First-principles data

r²SCAN ΔSCF on r²SCAN+rVV10 geometries gives a Cl atom (bonded to Ti of the surface; one of 2 alike) of reacted SiCl2 (split into Si (on Si and Ti) and 2 × Cl (on Ti)) on clean (001) face of TiSi2 in the C54 structure (surface coverage 0.64 nm⁻²) (remark: not checked against measurements; the thin slab distorts; the surface is metastable, as it has a lower form; other products may be lower) a Cl 2p3/2 BE shift (after adding the work function of the surface without adsorbates, reference: Cl attached to Si in SiCl2 vapor) of -4.41 eV, a Cl 2p3/2 BE shift, initial-state part (adsorbate-free surface WF added, reference: Cl bonded to Si in gas-phase SiCl2) of -1.75 eV and an electronic relaxation part of the work-function-corrected chlorine 2p3/2 XPS shift vs. Cl attached to Si in SiCl2 vapour (Φ of the adsorbate-free surface added) of -2.66 eV. r²SCAN ΔSCF on r²SCAN+rVV10 geometries gives a Cl atom (in Cl4Ta; bonded to Ta, and to Hf of the surface) of the adsorbed product of the step O-H* + TaCl5 → O-TaCl4* + HCl on OH-terminated amorphous HfO2 (6.7 OH nm⁻²) (surface coverage 0.84 nm⁻²) (remark: not checked against measurements; one small patch, and a learned potential made the glass; the product may have lower forms) an EB(Cl 2p3/2) minus mean EB of the 5 Cl bonded to Ta in gaseous TaCl5 of -2.61 eV, an initial-state contribution to the Cl 2p3/2 core-level shift relative to Cl bonded to Ta in gaseous TaCl5, a mean over 5 such atoms of -1.66 eV and a ΔEFS(Cl 2p3/2) relative to the mean over 5 Cl atoms bonded to Ta in gaseous TaCl5 of -0.95 eV. PBEsol ΔSCF on r²SCAN+rVV10 geometries predicts that a Cl atom (in Cl3Si; bonded to Si; Cl-Si 2.02 Å; one of 2 alike) of the adsorbed product of the step Si2Cl6 → SiCl3* + SiCl3* (SiCl3 = trichlorosilyl) on bare (10-10) facet of hexagonal wurtzite ZnO (surface coverage 0.75 nm⁻²) (remark: not checked against measurements; the product may have lower forms) has a ΔBE(Cl 2p3/2) vs. Cl bonded to Si in Si2Cl6(g) of -1.04 eV. r²SCAN ΔSCF on r²SCAN+rVV10 geometries gives a Cl atom (bonded to Si of the surface) of reacted HCl (split into Cl (on Si) and H (on Si)) on bare Si(111), with adatoms and rest atoms (2×2) (surface coverage 0.65 nm⁻²) (remark: not checked against measurements; the real surface's full reconstruction is left out; other products may be lower) a ΔBE(Cl 2p3/2) vs. Cl bonded to H in HCl(g) of -3.62 eV, a Cl 2p3/2 CLS in the initial-state approximation, relative to Cl bonded to H in isolated HCl molecules of -0.31 eV and a final-state term of ΔBE(Cl 2p3/2) vs. gas-phase HCl (reference Cl bonded to H) of -3.31 eV. HSE06 ΔSCF on r²SCAN+rVV10 geometries gives a Cl atom (bonded to Al of the surface) of reacted SiH2Cl2 (split into ClH2Si (on O) and Cl (on Al)) on pristine am-Al2O3 surface (surface coverage 0.90 nm⁻²) (remark: not checked against measurements; one small patch, and a learned potential made the glass; other products may be lower) a ΔBE(Cl 2p3/2) vs. Cl bonded to Si in SiH2Cl2(g) of -2.10 eV.